Calculated properties

We ran rSCAN on a neutral vacant arsenic site (Va_As) (site 4 of 4) in ordered GaAs0.8Sb0.2 in Cm (supercell size: 30 atoms) and found that its computed E_gap (HOMO-LUMO) is 0.000 eV.